Calculated properties

formula & space group & system & theory & remark & total magnetic moment per atom [μB/atom] \\
\hline
VSn$_{3}$S$_{6}$Se$_{2}$ & P2/m, monoclinic & - & DFT-LDA & - & 0.06 \\
AuFeTe2 & Cm & - & GGA-PBEsol & - & 0.00 \\
SnReSe4 & P2/m & - & rSCAN & - & 0.23 \\
Y$_{2}$MoN$_{2}$O$_{2}$ & P$\bar{6}$m2, hexagonal & external pressure of 2.5 GPa & PBE+U & - & 0.12 \\
K$_{4}$V$_{2}$O$_{5}$ & C2/c, monoclinic & - & r²SCAN & - & 0.00 \\
VNiP & F$\bar{4}$3m, cubic & +1.2% shear deformation between [001] and [110] & GGA-PBE & - & 0.59 \\
Ta$_{2}$Cr$_{2}$TiC$_{5}$ & I4/mmm, tetragonal & lattice parameters set to Ta$_{2}$W$_{2}$TiC$_{5}$ values & LAK & - & 0.50 \\
Ruddlesden–Popper Sr$_{2}$FeO$_{3}$F & - & - & PBE+U & - & 0.00 \\
NiCdO$_{4}$ & Amm2, orthorhombic & external pressure of 5 GPa & vdW-DF-C09 & - & 0.03 \\
CrNbSe4 & - & sheet, +2.4% biaxial strain in its plane & PW91 & - & 0.50 \\
MnNi2Cl6 & - & sheet & vdW-DF2 & - & 1.00 \\
Tl$_{14}$Fe$_{2}$O$_{9}$ & P3, trigonal & - & PBE+U & - & 0.40 \\
MnVAsSb & P3m1 & at 2 GPa & revTPSS & - & 0.93 \\
Fe$_{2}$Se$_{3}$O$_{9}$ & P6$_{3}$/m, hexagonal & uniaxial [0001] strain of +3% & HSEsol & not the ground state & 0.71 \\
CrN & I4/mmm, tetragonal & - & MS2 & - & 0.00 \\
CoNi$_{2}$Cu & R3m, rhombohedral & - & WC & - & 0.67 \\
perovskite-type Mn$_{4}$C & - & - & optB86b-vdW & doubtful & 0.02 \\
Fe$_{3}$AlB$_{6}$O$_{15}$ & R3, rhombohedral & - & PBE+U & - & 0.20 \\
Zr$_{3}$TaFe$_{8}$ & R3m, rhombohedral & - & GGA-PBE & - & 1.02 \\
Gd3B2O6F3 & C2/c & - & PBE+U & - & 1.50 \\
W$_{10}$RuNi$_{4}$ & P4$_{2}$/mnm, tetragonal & - & GGA-PBE & - & 0.00 \\
MnFe2Pd2Ni7 & Pmm2 & -1.6% uniaxial strain along [010] & GGA-PBE & - & 1.22 \\
As$_{4}$MnOs$_{2}$O$_{14}$ & P$\bar{1}$, triclinic & - & PBE+U & - & 0.14 \\
Fe$_{4}$AsP & P4mm, tetragonal & - & TPSS & - & 0.00 \\